DFT results

Task: estimate the r2SCAN meta-GGA result for Ag on Al's site in V2AlC (space group P63/mmc).
Answer: local magnetic moment on Ag 0 Bohr magnetons, defect relaxation volume 3.9 Å^3, nearest Ag–V separation 2.77 angstrom and nearest Ag–Al separation 2.84 angstrom

Task: estimate the r2SCAN meta-GGA result for vacancy-mediated migration of Ag in Ta₂AlC (space group P6₃/mmc) (on the Al sublattice, in a pair with one Al vacancy).
Answer: magnetic moment of the silver atom in the minimum-energy configuration 0 Bohr magnetons, ground-state relaxation volume 2.8 Å^3, nearest silver-tantalum separation in the lowest-energy state 2.88 angstrom and nearest silver-aluminum separation in the lowest-energy state 3.00 angstrom